Computed values

Ge4 S3 Se1 (space group P-1, no. 2), point defect Na_i, an ordered alloy
functional: HSE06 hybrid DFT
Na–S nearest-neighbour bond length for charge +1: 2.50 Å